{"compound": "CrB-type MoB", "method": "DFT (r2SCAN)", "imaginary part of the interband dielectric function at 3 eV": 12, "imaginary part of the interband dielectric function at 5 eV": 19}
{"compound": "monoclinic KAg₅F₆", "space_group": "C2/m", "method": "DFT (r2SCAN)", "electron effective mass for density of states calculations [mₑ]": 0.55, "conduction band effective density of states Nc at 300 K [per cm³]": 1e+19, "spacing of the two lowest CBs [eV]": 4.19, "hole effective mass mh* [mₑ]": 2.7, "mdh* [mₑ]": 9.1, "effective density of states for holes at T = 300 K [per cm³]": 6.9e+20}
{"compound": "monoclinic La₃Ni₂Zn", "space_group": "P2₁/c", "method": "DFT (r2SCAN)", "formation energy per atom [eV/atom]": -0.3}
{"compound": "tetragonal CaY₂MgO", "space_group": "P4/mmm", "method": "DFT (r2SCAN)", "interband ε2 averaged over 800–2500 nm": 22}
{"compound": "orthorhombic Ru₂Si", "space_group": "Pnma", "method": "DFT (r2SCAN)", "elastic stiffness constant C44 [GPa]": 133, "elastic stiffness constant C55 [GPa]": 74.5, "elastic stiffness constant C66 [GPa]": 140}
{"compound": "tetragonal HfIrPdZn", "space_group": "I4̄m2", "method": "DFT (r2SCAN)", "remark": "metallic, and in good metals electrons carry most of the heat", "ratio of bulk to shear moduli (K/G)": 2.66, "longitudinal wave velocity [km s⁻¹]": 4.53, "shear sound velocity [km s⁻¹]": 2.27, "Debye velocity [km s⁻¹]": 2.54, "Debye temp. [K]": 303, "theoretical minimum κL [W/m-K]": 0.81}
{"compound": "Ba2MnSe3", "space_group": "Pnma", "method": "r²SCAN+rVV10", "me* [mₑ]": 0.62}
{"compound": "CaCu3O4", "space_group": "Cmmm", "method": "DFT (r2SCAN)", "B0 [GPa]": 111}